r²SCAN+rVV10 run on wurtzite-type GaN with beryllium substituted on 16.7% and titanium on 16.7% of the cation sites, zero stress, one Ga32Be8Ti8N48 special quasirandom structure (SQS) finished: mean bond length of beryllium atoms = 1.803 Å